Compound, Case, Functional, Mean Bader charge of Mo [e], Mean Bader charge of Hf [e], Mean Bader charge of O [e]
antipolar orthorhombic (Pbca) HfO2 where Mo fills 6.25% and charge-compensating vacancies fill 3.12% of the cation sites, "stress-free, Hf29Mo2O64 SQS supercell, one configuration", r2SCAN+rVV10, 2.83, 2.73, -1.32